[PBEsol] KTlCa2Br6 [R3], cell parameters taken from KTlPb2Br6: median optical excitation energy = 7.055 eV
[r2SCAN+D3(BJ)] 4H-SnS2 [P63mc], at a pressure of 2 GPa: median optical excitation energy = 5.806 eV
[MVS] stannite Cu2HgSnSe4 [I-42m]: median optical excitation energy = 3.725 eV
[PBEsol] tetragonal SrSnO3 [I4/mcm], -1.2% uniaxial strain along [110]: median optical excitation energy = 8.368 eV, energy relative to the unstrained structure = 1.416 meV atom⁻¹, uniaxial stress (+ tensile, − compressive) = -2.667 GPa